Computed values

Calculations on trigonal Al2MgSrZn2 (P-3m1) with r²SCAN yield a density of 3.849 g/cm³, a mean distance to the nearest neighbour of 2.770 Å, a lattice constant a of 4.434 Å, a lattice constant c of 7.519 Å and a mean distance from the Sr site to its 14 nearest neighbours of 3.478 Å.
Calculations on Ga4SnSb2Te (I-42m) with r²SCAN yield an electron effective mass of 0.02 m_e.
Calculations on tetragonal BeLi2SiTe4 (I-4) with r2SCAN+D3(BJ)-ATM yield a formation energy of -0.60 eV/atom.
Calculations on InSc3SeTe5 (R3m) with rev-vdW-DF2 (remark: doubtful: the gap is so narrow that the bands may be inverted) yield a hole mass (harmonic mean over directions) of 0.255 m_e.
With HSE06, we obtain for Cs2SeI4 (I4/mmm) (+2.4% biaxial strain in the (001) plane) a calculated band gap of 2.58 eV.
With r2SCAN+rVV10, we obtain for trigonal Pt2S2Se4Ti (P3m1) a volume of 20.9 Å³/atom.
With r²SCAN, we obtain for cubic H6Na2Pd (Fm-3m) (+3% uniaxial strain along [001]) a lowest optical phonon at the zone centre (negative if imaginary) of 134.0 cm⁻¹, a mean electronic relative permittivity of 3.269, a long-wavelength refractive index (mean over directions) of 1.808 and a birefringence (extraordinary less ordinary index) of -0.002.
With rVV10, we obtain for monoclinic BHS (P21/m) (on the lattice of BSF) a lowest optical phonon at the zone centre (negative if imaginary) of 73.97 cm⁻¹.
Calculations on cubic F6MgTa (Fm-3m) with PET-OMat-S (machine-learned potential) yield a volume of 16.0 Å³/atom.
Calculations on FrRbAg2Te2 (P-3m1) (+1.12% shear strain between [11-20] and [1-100]) with PBEsol yield an energy relative to the unstrained cell of 0.253 meV/atom and a shear stress of 0.203 GPa.
With r²SCAN, we obtain for cubic GaMg3O (Pm-3m) (remark: without LO-TO splitting) a highest zone-center phonon of 394 cm-1.
With PBEsol, we obtain for tetragonal LaNbO8Zr2 (I-4) a static dielectric constant of 35.1.
With SevenNet-0+D3(BJ) (machine-learned potential), we obtain for CsZnSb (P63/mmc) a bulk modulus of 18 GPa.
Calculations on Cd3ZnTe4 (R3m) with r2SCAN+D4 yield an electron effective mass of 0.10 m_e.
Calculations on orthorhombic Hf2SnTa (Ama2) with mBEEF yield a calculated band gap of 0.00 eV.
With HSE06, we obtain for tetragonal Hf2ZnZr3 (P4/mmm) (remark: doubtful: it includes the strain energy of another functional's geometry) a formation energy of -0.05 eV/atom.